Computed values

MoO2Cl2 adsorbed on a full inhibitor layer of (3-aminopropyl)triethoxysilane (bound by APTES + H* → SiC7H18NO2* + C2H6O; 1.4 per nm²), less one molecule per cell, on non-crystalline SiO₂ with 4.1 surface OH groups per square nanometer (supercell area of 1.45 nm²) was studied in transition-state theory on HSE06-D3(BJ)//r²SCAN+rVV10 (remark: not checked against measurements; one patch of a glass that a learned potential made; the slab has a lower form; with estimated vibrations), where its Arrhenius activation energy of molecular desorption (400 °C) equals 1.17 eV, its log10 of the rate constant of molecular desorption in s⁻¹ (250 °C) equals 6.7, its log10 of the rate constant of molecular desorption in s⁻¹ (400 °C) equals 9.2 and its log10 of the rate constant of molecular desorption in s⁻¹ (550 °C) equals 10.8.